Computed values

crystal, symmetry, system, functional, remark, highest stable charge q [e]
Si2ON2, Cmc21, interstitial Co, HSE06, a lower state may be missing; this method missed its lab check, 2